{"formula": "ordered Hf₀.₅Zr₀.₅N", "sg": "P4/mmm", "case": "in the HfTiN₂ lattice", "xc": "RPBE", "density of electronic states g(E) within roughly 0.2 eV on either side of the Fermi level [states/eV per atom]": 0.291, "Fermi velocity averaged over the Fermi surface [10⁵ m/s]": 10.51}
{"formula": "SbB₃O₆", "sg": "C2", "xc": "LDA", "E_form [eV per atom]": -2.3}
{"formula": "AlGaInP₃", "sg": "Cc", "xc": "PBE", "hole effective mass (harmonic mean over directions) [m₀]": 0.238, "energy per atom referenced to the Cm-ordered phase with 71% unlike pairs [meV atom⁻¹]": -0.880}
{"formula": "WHfSi₂", "sg": "P4/mmm", "xc": "revTPSS", "density of electronic states g(E) within roughly 0.2 eV on either side of the Fermi level [states/eV per atom]": 0.618, "Fermi velocity averaged over the Fermi surface [10⁵ m/s]": 3.887}